formula; space group; theory; result
NO3Sc3; P21/m; r²SCAN; "main component Vzz of the EFG tensor at N 1.47 ×10²¹ V/m²; N-site field-gradient asymmetry parameter 0.45; size of the N NMR quadrupolar coupling CQ 0.728 MHz; highest-frequency N NQR line 0.628 MHz"
FrI4Rb3; Cmmm; r2SCAN+rVV10; "main component Vzz of the EFG tensor at Fr 3.07 ×10²¹ V/m²; Fr-site field-gradient asymmetry parameter 0.83"
S8TaTi3; R-3m; r2SCAN+rVV10; "main component Vzz of the EFG tensor at Ti -2.38 ×10²¹ V/m²; Ti-site field-gradient asymmetry parameter 0.47; size of the Ti NMR quadrupolar coupling CQ 14.2 MHz; highest-frequency Ti NQR line 2.97 MHz; main component Vzz of the EFG tensor at Ta -11.0 ×10²¹ V/m²; Ta-site field-gradient asymmetry parameter 0.01"
AsCs3Nb2Se11; Cc; r2SCAN+rVV10; "main component Vzz of the EFG tensor at As -17.4 ×10²¹ V/m²; As-site field-gradient asymmetry parameter 0.58; size of the As NMR quadrupolar coupling CQ 131 MHz; highest-frequency As NQR line 69.0 MHz"
AgIN; P21/c; r2SCAN+rVV10; "main component Vzz of the EFG tensor at Ag 6.57 ×10²¹ V/m²; Ag-site field-gradient asymmetry parameter 0.91; main component Vzz of the EFG tensor at N -11.4 ×10²¹ V/m²; N-site field-gradient asymmetry parameter 0.01; size of the N NMR quadrupolar coupling CQ 5.66 MHz; highest-frequency N NQR line 4.25 MHz"
Al3Cu2HfNiTi2; Amm2; r²SCAN; "main component Vzz of the EFG tensor at Cu -3.39 ×10²¹ V/m²; Cu-site field-gradient asymmetry parameter 0.15; size of the Cu NMR quadrupolar coupling CQ 18.1 MHz; highest-frequency Cu NQR line 9.06 MHz"
Mg4Pd4Y3; Immm; r²SCAN; "main component Vzz of the EFG tensor at Mg -0.80 ×10²¹ V/m²; Mg-site field-gradient asymmetry parameter 0.52; size of the Mg NMR quadrupolar coupling CQ 3.85 MHz; highest-frequency Mg NQR line 1.10 MHz"
In5La2Zn3; Ibam; r²SCAN; "main component Vzz of the EFG tensor at La 4.91 ×10²¹ V/m²; La-site field-gradient asymmetry parameter 0.08; size of the La NMR quadrupolar coupling CQ 24.4 MHz; highest-frequency La NQR line 5.24 MHz"
Cu3La2Pd; Fmmm; r²SCAN; "main component Vzz of the EFG tensor at Pd 8.87 ×10²¹ V/m²; Pd-site field-gradient asymmetry parameter 0.16; size of the Pd NMR quadrupolar coupling CQ 142 MHz; highest-frequency Pd NQR line 42.3 MHz"
AmF7K2; C2/c; r²SCAN; "main component Vzz of the EFG tensor at K 1.10 ×10²¹ V/m²; K-site field-gradient asymmetry parameter 0.96; size of the K NMR quadrupolar coupling CQ 1.60 MHz; highest-frequency K NQR line 0.916 MHz"
Gd2Ni3Si5; Ibam; r²SCAN; "main component Vzz of the EFG tensor at Gd 5.52 ×10²¹ V/m²; Gd-site field-gradient asymmetry parameter 0.72; size of the Gd NMR quadrupolar coupling CQ 170 MHz; highest-frequency Gd NQR line 92.0 MHz"
Ba3CuIn2; C2/c; r²SCAN; "main component Vzz of the EFG tensor at Cu -5.84 ×10²¹ V/m²; Cu-site field-gradient asymmetry parameter 0.23; size of the Cu NMR quadrupolar coupling CQ 31.1 MHz; highest-frequency Cu NQR line 15.7 MHz; main component Vzz of the EFG tensor at In -6.69 ×10²¹ V/m²; In-site field-gradient asymmetry parameter 0.96"